Computed values

At the DFT-LDA level, InZnAgTe2Se [P1] (remark: doubtful: it includes the strain energy of another functional's geometry) shows an alloy formation enthalpy from the Cm parent compounds AgZnInTe3 and AgZnInSe3 of 6.064 meV/atom.